- F on O's site in amorphous InGaZnO4 of low density (5.24 g/cm³), at an O site originally bonded to Ga at 1.91 Å, Zn at 1.95 Å, In at 2.17 Å: HSE06 (remark: a learned potential made the glass; not checked against measurements; one site in one model) transition level (+/-) below E_c -0.09 eV